Simulation summary

[r2SCAN+rVV10] bare NiAl(110) following hydrogen adsorption, 4.3 × 10¹⁴ cm⁻² H added, cell area 0.92 nm² (remark: from a provisional projection): mean H-Ni ICOHP (added H bonded to 1 Al and 2 Ni) = -1.34 eV, mean H-Ni bond order ICOBI (added H bonded to 1 Al and 2 Ni) = 0.17, mean H-Al ICOHP (added H bonded to 1 Al and 2 Ni) = -2.28 eV, mean H-Al bond order ICOBI (added H bonded to 1 Al and 2 Ni) = 0.31